Calculated properties

| Crystal | Case | Method | Remark | Quadrupole coupling C_Q of ⁶⁷Zn [MHz] |
|---|---|---|---|---|
| amorphous InGaZnO4 of low density (5.53 g/cm³) | Zn atom (bonded to 5 O; 3.80 Å from the defect) at an O vacancy holding one H (charge +1; as H on metal; the missing O was bonded to 1 Ga and 3 Zn; nearest metals Ga at 1.9 Å, Zn at 2.1 Å, Zn at 2.7 Å, Zn at 3.3 Å and Zn at 3.4 Å) | LAK on r2SCAN geometries | such values missed their lab check; a learned potential made the glass | -27.8 |